r²SCAN gives Al substituting for Mo (site 3 of 3) in a sheet of W2Mo3S2Se8 (1 in 6) an electron affinity χ of 5.30 eV.

DFT-LDA predicts that Ca₃InMg(0 0 1) (space group #63) (5.4 Å film) has a work function of 3.09 eV.

r²SCAN predicts that a neutral Va_{Ca} center (next to 2 Se and 4 Te) in Ca₂SeTe (space group #123) (32-atom cell) has an average outward displacement of the defect's nearest neighbors of 0.014 Å and a largest displacement of a host atom of 0.167 Å.

r²SCAN gives Si substituting for P in Ag2CuPSe4 (space group I-4) (1 in 5) a lattice parameter a of 5.924 Å, a c-axis length of 10.63 Å, a mean distance between the dopant and its 4 nearest neighbours of 2.290 Å and a ΔV_atom/V_atom of -0.011 %.

EV93 predicts that H₃MgNi₂(1 1 0) (space group #64) (4.0 Å film) has a work function of 3.01 eV.

r2SCAN+SOC predicts that a neutral Va_{Sn} center in Cu₂GeSnY₂ (space group #156) (24-atom cell, from the pure elements) (remark: doubtful: it includes the strain energy of another functional's geometry) has a formation energy of 3.14 eV.

HSE gives Ti3Mo2Pt (space group P4/mmm) (remark: doubtful: it includes the strain energy of another functional's geometry) an E_form of -0.42 eV atom⁻¹.

GGA-PBEsol gives CoFeNi₃ (space group #107) (remark: without LO-TO splitting) a top zone-centre optical mode of 290 cm⁻¹.

MACE-MPA-0 (machine-learned potential) gives GaNi₂Si(1 1 0) (space group #123) (7.9 Å film) a surface energy per unit area of 0.93 J/m2.

HSE gives a neutral Al-on-Cr antisite (site 1 of 4) in Zr3Cr8Al (space group P3m1) (36-atom cell) a D(E) averaged from about 0.4 eV below to about 0.4 eV above EF of 0.729 states/eV per atom.

GGA-PBEsol gives Cd₃HgMgTe₅(0 1 0) (space group #8) (4.6 Å film) a valence band maximum below the vacuum level of 5.40 eV.

HSE predicts that Ba₂HPPd(1 0 0) (space group #11) (13.0 Å film) has a computed band gap of 0.68 eV.

BLYP gives S₄VZr(0 1 0) (space group #7) (12.0 Å film) a D(E) averaged from about 0.2 eV below to about 0.2 eV above EF of 0.307 states/eV per atom, a spin polarisation of the electronic states near the Fermi level of 99.43 % and a largest atomic spin magnetic moment of 1.504 μ_B.

GGA-PBEsol predicts that Fe3Pt2Ni (space group P4/mmm) has an E_form of -0.12 eV atom⁻¹.

HSE gives GeSiSn (space group #119) a computed largest gap near EF of 0.749 eV and a computed energy gap between occupied and unoccupied states of 0.749 eV.

HSE gives Hf₄Ni₂PdPtSi₄ (space group #6) a transverse acoustic velocity vT in polycrystalline form of 2.855 km/s and a Debye temperature from elastic wave velocities of 367.1 K.

SevenNet-l3i5 (machine-learned potential) gives MoNi3 (space group P63/mmc) a softest optical mode frequency at q = 0 (negative if unstable) of 66.25 cm⁻¹.

HSE predicts that a Cs_{Rb} center in F₄Rb₂V (space group #139) (1 in 8) (remark: doubtful: it includes the strain energy of another functional's geometry) has a ΔE_sub of 0.12 eV.

MS-B86bl predicts that a Ti_{Mg} center in Mg₂GeO₄ (magnesium orthogermanate) (space group #141) (1 in 8) (remark: doubtful: the moment doesn't fit the electron count, so bands are partly filled on this k-mesh) has a net magnetic moment of the simulation cell (spin only) of 1.271 μ_B and a largest atomic spin magnetic moment of 1.158 μ_B.

r²SCAN gives the (100) surface of MgZn2WN4 (space group I-42m) (7.0 Å film) a surface energy per unit area of 2.36 J/m2.

GGA-PBEsol gives a neutral Va_{Sr} center in AgPd₄Sr (space group #216) (24-atom cell) a D(E) averaged from about 0.4 eV below to about 0.4 eV above EF of 0.616 states/eV per atom.

WC predicts that a neutral Va_{P} center (site 5 of 7) in BGa₄In₂P₇ (space group #8) (28-atom cell, from the pure elements) (remark: doubtful: it includes the strain energy of another functional's geometry) has a formation energy of 1.67 eV.

HSE gives a neutral Cdᵢ center in CdO₄Zn₃ (space group #4) (32-atom cell) a computed energy gap between occupied and unoccupied states of 0.869 eV.

HSE predicts that CaPPt₃(1 0 0) (space group #107) (8.0 Å film) has a work function of 3.90 eV.

GGA-PBEsol predicts that BiCoZr₃ (space group #11) has an E_form of -0.39 eV atom⁻¹.

AM05 gives zincblende GeSn a D(E) averaged from about 0.4 eV below to about 0.4 eV above EF of 0.053 states/eV per atom.

PET-OMat-S (machine-learned potential) predicts that Y2Ni8SiGe (space group Immm) has an E_form of -0.56 eV atom⁻¹.

GGA-PBEsol predicts that MoN₂Ta (space group #164) has a softest optical mode frequency at q = 0 (negative if unstable) of 171.1 cm⁻¹.

r2SCAN+SOC gives alpha-rubidium telluride(1 1 0) (space group #62) (9.4 Å film) (remark: doubtful: it includes the strain energy of another functional's geometry) a surface energy per unit area of 0.20 J/m2.

GGA-PBEsol gives a Re_{Fe} center in FePt₃ (space group #123) (1 in 8) a lattice parameter a of 3.870 Å, a c-axis length of 3.843 Å, a mean distance between the dopant and its 12 nearest neighbours of 2.721 Å and a ΔV_atom/V_atom of 0.553 %.

SOGGA predicts that AgITe(0 1 0) (space group #12) (6.3 Å film) (remark: doubtful: it includes the strain energy of another functional's geometry) has a surface energy per unit area of 0.38 J/m2.

GGA-PBEsol gives an Y_{Ta} center in Ba₃O₉SrTa₂ (space group #164) (1 in 4) a net magnetic moment of the simulation cell (spin only) of 1.988 μ_B and a largest atomic spin magnetic moment of 0.547 μ_B.